First-principles data

When F interstitial migration in Ti5Si3 (space group P63/mcm) is calculated with r²SCAN (remark: not checked against measurements), the 3D migration energy barrier Em without zero-point correction is 4.44 eV and the ZPE-corrected migration barrier for 3D diffusion is 4.44 eV.
When C migration by the interstitial mechanism in PtAl2 (space group Fm-3m) (at rest C takes a site of Pt and pushes that atom out) is calculated with RPBE on rescaled r2SCAN geometries (remark: not checked against measurements; the lowest interstitial has a host atom off its site, which may take a high barrier to reach; in the undisturbed crystal it would dissolve less, bind to vacancies more strongly and perhaps move faster), the 3D migration energy barrier Em without zero-point correction is 1.24 eV and the 3D diffusion barrier with r2SCAN zero-point correction is 1.23 eV.
We ran PBEsol on rescaled r2SCAN geometries on P migration by the interstitial mechanism in Pt (space group Fm-3m) (remark: not checked against measurements; run without spin, though r2SCAN would give the crystal moments; the small cell strains the saddle, raising its energy) and found that its 3D migration energy barrier Em without zero-point correction is 1.15 eV and its 3D diffusion barrier with r2SCAN zero-point correction is 1.13 eV.
When P interstitial migration in Co (space group P63/mmc) (spin-polarized, FM order) is calculated with PBEsol on rescaled RPBE geometries (remark: not checked against measurements), the 3D migration energy barrier Em without zero-point correction is 0.72 eV and the Em for 3D diffusion (incl. RPBE ZPE) is 0.71 eV.
We ran r²SCAN on F interstitial migration in ZrB2 (space group P6/mmm) (remark: not checked against measurements) and found that its 3D migration energy barrier Em without zero-point correction is 1.55 eV and its ZPE-corrected migration barrier for 3D diffusion is 1.52 eV.
We ran RPBE on rescaled r2SCAN geometries on F migration by the interstitial mechanism in NiSi2 (space group Fm-3m) (remark: not checked against measurements) and found that its 3D migration energy barrier Em without zero-point correction is 0.88 eV and its 3D diffusion barrier with r2SCAN zero-point correction is 0.88 eV.
We ran RPBE on rescaled r2SCAN geometries on Cl migration by the interstitial mechanism in HfB2 (space group P6/mmm) (remark: not checked against measurements) and found that its 3D migration energy barrier Em without zero-point correction is 1.05 eV and its 3D diffusion barrier with r2SCAN zero-point correction is 1.02 eV.
We ran r2SCAN+rVV10 on rescaled r2SCAN geometries on B migration by the interstitial mechanism in Mo3Al (space group Pm-3n) (remark: not checked against measurements) and found that its 3D migration energy barrier Em without zero-point correction is 0.60 eV and its 3D diffusion barrier with r2SCAN zero-point correction is 0.56 eV.
We ran RPBE on rescaled r2SCAN geometries on S interstitial migration in Ni2Al3 (space group P-3m1) (resting state: S_Ni + kicked-out Ni) (remark: not checked against measurements; the lowest interstitial has a host atom off its site, which may take a high barrier to reach; in the undisturbed crystal it would dissolve less, bind to vacancies more strongly and perhaps move faster; reaching this path from the most stable site may cost more) and found that its 3D migration energy barrier Em without zero-point correction is 2.47 eV and its 3D diffusion barrier with r2SCAN zero-point correction is 2.47 eV.
When Br migration by the interstitial mechanism in RuSi (space group Pm-3m) (on the way Br takes a site of Si and pushes that atom out) is calculated with RPBE on rescaled r2SCAN geometries (remark: not checked against measurements; the small cell strains the interstitial, raising its energy; the small cell strains the saddle, raising its energy; the barrier differs much at the rougher settings that chose the path), the 3D migration energy barrier Em without zero-point correction is 0.98 eV and the 3D diffusion barrier with r2SCAN zero-point correction is 0.97 eV.
We ran r2SCAN+rVV10 on rescaled r2SCAN geometries on Cl migration by the interstitial mechanism in WC (space group P-6m2) (at rest Cl takes a site of C and pushes that atom out) (remark: not checked against measurements; the small cell strains the interstitial, raising its energy; the small cell strains the saddle, raising its energy; a lower path may have been missed) and found that its 3D migration energy barrier Em without zero-point correction is 4.91 eV and its 3D diffusion barrier with r2SCAN zero-point correction is 4.90 eV.
When Br interstitial migration in WN (space group Pm-3m) (resting state: Br_N + kicked-out N) is calculated with RPBE on rescaled r2SCAN geometries (remark: not checked against measurements; the lowest interstitial has a host atom off its site, which may take a high barrier to reach; in the undisturbed crystal it would dissolve less, bind to vacancies much more strongly and perhaps move faster; the small cell strains the interstitial, raising its energy; a lower path may have been missed), the 3D migration energy barrier Em without zero-point correction is 4.63 eV and the 3D diffusion barrier with r2SCAN zero-point correction is 4.62 eV.
When O interstitial migration in MoP (space group P-6m2) is calculated with r2SCAN+rVV10 on rescaled r2SCAN geometries (remark: not checked against measurements), the 3D migration energy barrier Em without zero-point correction is 2.39 eV and the 3D diffusion barrier with r2SCAN zero-point correction is 2.37 eV.
We ran r²SCAN on B interstitial migration in ZrC (space group Fm-3m) (remark: not checked against measurements) and found that its 3D migration energy barrier Em without zero-point correction is 0.38 eV and its ZPE-corrected migration barrier for 3D diffusion is 0.38 eV.
We ran PBEsol on rescaled r2SCAN geometries on Cl interstitial migration in Ti2CN (space group I41/amd) (resting state: Cl_C + kicked-out C) (remark: not checked against measurements; the lowest interstitial has a host atom off its site, which may take a high barrier to reach; in the undisturbed crystal it would dissolve less, bind to vacancies much more strongly and perhaps move faster; the small cell strains the interstitial, raising its energy; the small cell strains the saddle, raising its energy; a lower path may have been missed; reaching this path from the most stable site may cost more) and found that its 3D migration energy barrier Em without zero-point correction is 4.63 eV and its 3D diffusion barrier with r2SCAN zero-point correction is 4.62 eV.